compound & symmetry & method & remark & theoretical bandgap [eV] \\
\hline
Tl$_{2}$TmNpSe$_{4}$ & P2/m & HSE06 & 4f levels left out & 1.77 \\
ferroelastic lead phosphate & - & HSE06 & - & 4.83 \\
Na$_{3}$NiSc$_{2}$O$_{6}$ & C2/m & HSE06 & - & 2.14 \\
Fr2InCl4 & I4/mmm & r2SCAN+rVV10 & - & 0.00 \\
Cu2In2O5 & P2/c & r2SCAN & - & 1.05 \\
C6H6NO8PrS & P-1, #2 & HSE06 & 4f levels left out & 4.13 \\
BaAu2Te2 & Pnma & HSE06 & - & 0.84 \\
LaBiSe & P4/nmm & HSE06 & - & 0.00 \\